Computed values

According to RPBE, B4Fe2Mo (112) (Immm, orthorhombic) has an adsorption energy of N by RPBE of -0.28 eV.
At the RPBE level, the (11-21) surface of UCoSn (P-62m) shows an adsorption energy of N by RPBE of -1.93 eV.
According to RPBE, Tb5ZnS4 (I4/m) (remark: −1.34 eV on another face) has an adsorption energy of N by RPBE of -0.97 eV.
At the RPBE level, Heusler GaHfNi2 (110) shows an adsorption energy of N by RPBE of -1.57 eV.
According to RPBE, CaGaGeIr2 (001) (P4/nmm, tetragonal) has an adsorption energy of N by RPBE of 0.43 eV.
At the RPBE level, the (100) surface of Ti8CN7 (Fm-3m) shows an adsorption energy of N by RPBE of 0.04 eV.
At the RPBE level, DySiTi (001) (P4/nmm, tetragonal) shows an adsorption energy of N by RPBE of -0.94 eV.
According to RPBE, GaNi2Pu (001) (Pmma, orthorhombic) has an adsorption energy of N by RPBE of -0.55 eV.
At the RPBE level, NdSbSe (100) (Pnma, orthorhombic) shows an adsorption energy of N by RPBE of 2.26 eV.
According to RPBE, the (01-15) surface of Tm3S2 (R-3m) has an adsorption energy of N by RPBE of -2.75 eV.
According to RPBE, alpha-titanium (10-11) (P6_3/mmc, hexagonal) has an adsorption energy of N by RPBE of -3.47 eV.
According to RPBE, BaCu2Ga (0001) (R-3m, rhombohedral) (remark: relaxed again to a volume 9% larger than its try's) has an adsorption energy of N by RPBE of -0.15 eV.
At the RPBE level, Co2Th2Tl (201) (P4/mbm, tetragonal) shows an adsorption energy of N by RPBE of -1.10 eV.
According to RPBE, Ge4Tm2V3 (100) (P2_1/c, monoclinic) has an adsorption energy of N by RPBE of -0.96 eV.
According to RPBE, Ca2GePd3 (R-3m, rhombohedral) has an adsorption energy of N by RPBE of 0.96 eV.
According to RPBE, CuMnS4Ti (001) (Imma, orthorhombic) has an adsorption energy of N by RPBE of 1.33 eV.
At the RPBE level, the (101) surface of Co7Al3 (C2/m) shows an adsorption energy of N by RPBE of -0.48 eV, an adsorption energy of O by RPBE of -0.41 eV and an adsorption energy of N less that of O by RPBE of -0.071 eV.
At the RPBE level, Dy4Sb3Se (Cmmm, orthorhombic) (remark: +0.57 eV on another face) shows an adsorption energy of N by RPBE of 0.29 eV.
At the RPBE level, the (110) surface of Li2Sr3Sn5 (P4/mbm) shows an adsorption energy of N by RPBE of 0.57 eV.
According to RPBE, the (001) surface of Hf3TiN2 (Amm2) has an adsorption energy of N by RPBE of -2.01 eV.
At the RPBE level, Co8Mn3Si5 (110) (Pm-3m, cubic) shows an adsorption energy of N by RPBE of -0.57 eV.
According to RPBE, In2OSc6 (100) (Fm-3m, cubic) has an adsorption energy of N by RPBE of -3.86 eV.
At the RPBE level, Co2GaZr2 (001) (Immm, orthorhombic) shows an adsorption energy of N by RPBE of -1.49 eV.
At the RPBE level, the (20-1) surface of Fe6BP (C2) shows an adsorption energy of N by RPBE of -0.30 eV.